According to r2SCAN+rVV10, orthorhombic Ba1 O5 Pd1 Te1 (space group Imma, #74) has a bulk elastic modulus of 115 GPa. According to r2SCAN+rVV10, rock-salt LaSb (space group Fm-3m, #225) has a bulk elastic modulus of 57 GPa. When it is measured, the bulk modulus is 71.5 GPa.